DFT results

DFT-HSE06 predicts that the (101) face of tetragonal Ti2Ge (space group I4/mcm) (11.7 Å thick film) (remark: doubtful: it includes the strain energy of another functional's geometry) has a surface energy per unit area of 2.01 J m⁻².